Simulation summary

gittinsite (CaO$_7$Si$_2$Zr) | r2SCAN shifted to the HSE06 gap | absorption threshold for vertical transitions at α = 1 μm⁻¹ 6.72 eV | calculated blueshift of the absorption onset from the bandgap 0.13 eV | absorption threshold for vertical transitions at α = 10 μm⁻¹ 6.98 eV | coefficient of direct absorption for 589 nm light 0.00 per μm | ideal solar cell efficiency η (thickness L = 0.5 μm, direct absorption) 0.0 %
tetragonal Mo$_4$PtTa$_5$ (space group P4/mmm, no. 123) | DFT (r2SCAN) | shear modulus 81.1 GPa | Young's modulus 219 GPa | Poisson's ratio σ 0.35 | theoretical density 14.8 g/cm³ | bulk modulus −V(∂P/∂V) 244 GPa | elastic anisotropy index Aᵁ 0.48